DFT results

Calculations on the (100) face of B1 scandium arsenide with DFT (r2SCAN) yield a non-dissociative H2 adsorption energy with the r2SCAN functional of -0.14 eV.

Calculations on Be1 Hg2 Te3 (Cmc2_1) with r²SCAN+rVV10 yield a density of 7.34 g/cm^3, an energy relative to the most stable decomposition products of 13 meV atom⁻¹ and a cohesive energy Ec of 2.38 eV/atom.

Calculations on Bi1 In1 Se3 (R3m) with optB86b-vdW yield a formation enthalpy of -0.44 eV/atom.

With r²SCAN+rVV10, we obtain for a neutral vacancy on the selenium sublattice (VSe) in Li1 Sb1 Se2 (I4_1/amd) (Se-rich chemical potentials) a formation enthalpy of 1.92 eV.

Calculations on the (132) face of As3 Ga5 Te3 (Pmm2) with DFT (r2SCAN) (remark: on the Te side of (132), C next to Ga, H to As) yield a r2SCAN E_act for surface dissociation of CH4 (gas-phase initial state) of 1.468 eV, an energy barrier for CH4 dissociation from the molecularly adsorbed state (r²SCAN) of 1.53 eV and an ETS for CH4 dissociation in r2SCAN of 1.47 eV.

With DFT (r2SCAN), we obtain for Ge4 Ni6 Y1 (P-6m2) a net spin moment of 0.00 μB/atom.

In the lab, BaTa2O6 (orthorhombic) shows a band gap of 4.1 eV. Calculations on barium metatantalate (P-31m) with evGW0 yield a calculated E_gap of 6.99 eV.

Calculations on NdP3O9·3H2O (P-6) with DFT (r2SCAN) yield a formation enthalpy of -2.03 eV/atom.